Computed values

compound; symmetry; case; theory; remark; result
CdMnSe2; C2/m, monoclinic; +1% biaxial strain in the (010) plane, other dimensions held; PBE; -; total magnetic moment per atom 0.00 μB/atom
ordered GeTe0.5Se0.5; Pmc21, orthorhombic; -; vdW-DF-C09; doubtful: it includes the strain energy of another functional's geometry; formation energy -0.17 eV per atom